Calculated properties

Rh4Ir2In2BC [I4/mmm, no. 139] | PET-OMat-S (machine-learned potential) | enthalpy of formation: -0.18 eV per atom
La3CuPbSe7 [P6_3, no. 173] | DFT (PBEsol) | enthalpy of formation: -1.34 eV per atom